- orthorhombic NaAuGe (space group #44), Zn-for-Au substitution, 1 in 8: vdW-DF2 density of states within about 0.4 eV of the Fermi energy 0.257 states/eV per atom
- monoclinic Y4Ni2SiGe3 (space group #8): rVV10 density of states within about 0.4 eV of the Fermi energy 0.652 states/eV per atom